[r2SCAN] BaCa7Mn15BeP16 (space group Cm): volume per atom = 19.7 Å³ per atom
[r2SCAN] AcRhSi3 (space group C2/m), (31-4) surface: surface energy = 1.11 J/m2
[r2SCAN] monoclinic Co4IrPd4 (space group No. 12): net spin moment = 1.16 Bohr magnetons per atom
[r2SCAN] cubic ordered Zr0.125Ti0.875N (space group No. 225): G-modulus = 189 GPa, Young's modulus E = 465 GPa
[r2SCAN] rhombohedral LiNb2O4H (space group No. 166): calculated E_g = 1.64 eV
[HSE06] monoclinic ordered Zn2Be3Ge1.5Si3.5N10 (space group No. 4): net spin moment = 0.00 Bohr magnetons per atom
[r²SCAN, harmonic] TbIr3B2 (space group P6/mmm): frequency of the lowest-lying optic mode at the Brillouin-zone centre (r²SCAN, imaginary taken as negative) = 58 cm-1, highest zone-centre mode frequency from r²SCAN, neglecting LO–TO splitting = 637 cm-1, lowest cell-doubling phonon frequency (r2SCAN, negative if imaginary) = 41 cm-1, largest imaginary phonon frequency (r2SCAN, given as negative, 0 if none) = 0 cm-1, highest r2SCAN phonon frequency = 725 cm-1, ⟨ω_ph⟩ (r2SCAN) = 235 cm-1
[r2SCAN] Na2PtCuSn2 (space group P21/c): bulk modulus = 57 GPa
[RPBE] (0001) trigonal Pt2Ag3F surface (space group No. 164): RPBE ΔE_ads(*O) = 4.40 eV, RPBE E_ad(OOH) = 4.55 eV, O adsorption energy minus OOH adsorption energy (RPBE) = -0.15 eV
[r²SCAN+U] monoclinic Mg8CdMo15O32 (space group No. 8): net spin moment = 0.04 Bohr magnetons per atom
[band alignment in G0W0 (on r²SCAN's bands)] BaSr(O2)2 (space group C2/m), (100) surface: G₀W₀ ionization energy (IE) of the lowest-energy facet = 6.45 eV, depth of the G0W0 quasiparticle conduction band edge below the vacuum level = 1.25 eV
[r²SCAN+rVV10] AcSCl (space group Pnma): calculated lowest direct bandgap = 3.63 eV
[r2SCAN] tetragonal VRh2Al4 (space group No. 139): site magnetic moment (max.) = 2.11 Bohr magnetons, magnetic polarization J = 0.00 T, abs((N_↑ − N_↓)/(N_↑ + N_↓)) at E_F = 0.00 %, energy by which FM order is favored over the best competing order = -244 meV per magnetic atom
[r2SCAN] (331) cubic RhPt6Ge surface (space group No. 225): surface energy = 1.65 J/m2
[r2SCAN] monoclinic Pd5Sb (space group No. 12): weighted surface energy of the Wulff shape = 1.35 J/m2, largest {hkl} Wulff area fraction = 27 %, flatness of the Wulff construction = 1.02, elongation of the Wulff polyhedron = 1.01, sphericity of the equilibrium crystal shape = 0.94, energy of formation for a particle 5 nanometres in size = -0.145 eV per atom
[r2SCAN] rhombohedral SrSc6Hf7N14 (space group No. 148): bulk modulus = 228 GPa
[r2SCAN] rhombohedral HfTaN3 (space group No. 148): volume per atom = 12.0 Å³ per atom
[r2SCAN] Y2NS (space group R-3m), (10-14) surface: surface energy = 0.89 J/m2
[r2SCAN] cubic Pt3In3Sn4 (space group No. 229): volume per atom = 21.8 Å³ per atom
[r²SCAN+rVV10] monoclinic LiCa2InAs2Te (space group No. 12): net spin moment = 0.00 Bohr magnetons per atom
[HSE06] trigonal Rb5Ti4O6F9 (space group No. 164): calculated lowest direct bandgap = 4.41 eV, calculated band gap including spin-orbit coupling = 4.40 eV, crystallographic density D_x = 4.29 g/cm^3, energy above the convex hull of competing phases = 50 meV per atom
[r2SCAN] monoclinic Zr7C6 (space group No. 12), isolated Cu solute atom: change in supercell volume due to one Cu atom = 9.1 Å3
[r2SCAN] tetragonal Cu8Ni4Fe3AlS16 (space group No. 81) (remark: the magnetic order is undecided): net spin moment = 0.00 Bohr magnetons per atom
[the study of doping limits (r²SCAN, against HSE06's band edges)] CuScSi2O6 (space group C2/c): n-type pinning energy below the CBM = 3.52 eV